## gallium selenide, nanosheet, +1% uniaxial strain along the shortest lattice vector, other dimensions fixed
PBE results
wavenumber of the lowest-lying optical phonon at the Brillouin zone centre (negative if imaginary): 55.85 cm^-1

## YScN2 (space group P4/mmm)
r2SCAN results
wavenumber of the lowest-lying optical phonon at the Brillouin zone centre (negative if imaginary): -117.8 cm^-1

## wurtzite gallium arsenide (space group P63mc)
PBE results
wavenumber of the lowest-lying optical phonon at the Brillouin zone centre (negative if imaginary): 54.96 cm^-1

## SnO, sheet, +1.6% biaxial strain in its plane
PBE+D3 results
wavenumber of the lowest-lying optical phonon at the Brillouin zone centre (negative if imaginary): 89.08 cm^-1

## HfSSe (space group P21/m), +1.6% strain along the [001] axis, no transverse cell relaxation
SevenNet-l3i5+D3(BJ) (machine-learned potential) results
wavenumber of the lowest-lying optical phonon at the Brillouin zone centre (negative if imaginary): 56.27 cm^-1

## GeZr3O8 (space group Pmmm)
MACE-MPA-0 (machine-learned potential) results
wavenumber of the lowest-lying optical phonon at the Brillouin zone centre (negative if imaginary): -278.8 cm^-1

## Mg2AgBiO4 (space group Pmc21)
MACE-MPA-0 (machine-learned potential) results
wavenumber of the lowest-lying optical phonon at the Brillouin zone centre (negative if imaginary): 19.41 cm^-1

## TiS2 (space group P-3m1), +1% biaxial strain in the (0001) plane
r2SCAN+rVV10 results
wavenumber of the lowest-lying optical phonon at the Brillouin zone centre (negative if imaginary): 142.7 cm^-1

## Ca4BiAs (space group I4mm)
PBEsol results
wavenumber of the lowest-lying optical phonon at the Brillouin zone centre (negative if imaginary): 70.12 cm^-1

## ordered SnS1.75Se0.25 (space group R3m)
PET-MAD-S 1.6 (machine-learned potential) results
wavenumber of the lowest-lying optical phonon at the Brillouin zone centre (negative if imaginary): 61.72 cm^-1

## GeNiSi (space group F-43m), same cell size and shape as CoNiSi
PBEsol results
wavenumber of the lowest-lying optical phonon at the Brillouin zone centre (negative if imaginary): 293.8 cm^-1

## Sr2ZrHfO6 (space group P4mm)
SevenNet-0 (machine-learned potential) results
wavenumber of the lowest-lying optical phonon at the Brillouin zone centre (negative if imaginary): 48.01 cm^-1